Calculated properties

α-cristobalite SiO2(101) surface with 4.9 single silanol groups per nm², surface O atom (bonded to Si, and to O of the adsorbate; 2.3 Å below the adsorbate-free surface's top heavy atom) beside adsorbed atomic O, coverage 0.61 per nm² | HSE06 ΔSCF on r²SCAN+rVV10 geometries (remark: its lab check passed, but had no case like this; at best metastable, as a reacted form is lower; a bond of the surface opens; less sure, as electrons probably drifted into a level that the hole pulls down) | O 1s binding energy (referenced to the vacuum level of the adsorbate-free surface, calibrated to one measured line) 539.11 eV | ΔBE(O 1s) vs. the substrate peak 1.16 eV